First-principles data

HSE06 on r2SCAN geometries predicts that the metal atom (of those within 4 Å) whose 1s level changes most at an O vacancy (charge +2) in amorphous mixed oxide of indium, gallium and zinc in the atomic proportions 4:2:3 (remark: such values missed their lab check, which had only other elements; a learned potential made the glass; some sites include a lasting rearrangement of the glass) has a size of the quadrupole coupling C_Q of ¹¹⁵In (mean over 11 sites where that is In) of 260 MHz, a size of the quadrupole coupling C_Q of ¹¹⁵In (lowest of 11 sites where that is In) of 181 MHz, a size of the quadrupole coupling C_Q of ¹¹⁵In (highest of 11 sites where that is In) of 385 MHz, a scatter (1σ) of the size of the quadrupole coupling C_Q of ¹¹⁵In (over 11 sites where that is In) of 60 MHz, a size of the quadrupole coupling C_Q of ¹¹⁵In (mean over the 4 sites where it's bonded to 4 O) of 240 MHz and a size of the quadrupole coupling C_Q of ¹¹⁵In (mean over the 7 sites where it's bonded to 5 O) of 271 MHz.
PBEsol predicts that GaN (wurtzite), Ca content 16.7% and Si content 16.7% of cation sites ((0001) film, equibiaxial strain 0%, one SQS realization, cell contents Ga₃₂Ca₈Si₈N₄₈) (remark: not checked against measurements) has a lattice constant a of 3.238 Å and a lattice constant c of 5.211 Å.